| Crystal | Functional | Remark | Minimum migration barrier over directions, relative to the bulk value [eV] | Migration barrier in the easiest direction minus the bulk's, plus the segregation energy [eV] |
|---|---|---|---|---|
| diffusion of the pair of substitutional Si and a vacancy on Ta sites along the (10-12) twin boundary in WC-type TaN | PBEsol | not checked against measurements; not relaxed in its magnetic state | -0.37 | -1.22 |
| diffusion of the pair of substitutional Ti and a vacancy on Rh sites along the Σ5 (310)[001] symmetric tilt grain boundary in CsCl-type RhAl | r2SCAN | not checked against measurements; a path might leave an antisite behind; may depend on the cell's width; not relaxed in its magnetic state | -2.29 | -3.95 |